DFT results

crystal  symmetry  system  theory  total spin-up minus spin-down population of the Hf atoms [electrons]  total spin-up minus spin-down population of the O atoms [electrons]  total spin-up minus spin-down population of the W atoms [electrons]
monoclinic HfO2  P21/c  W on Hf's site, charge -1, spin 3/2, about C1 symmetry  HSE06  0.11  0.63  2.26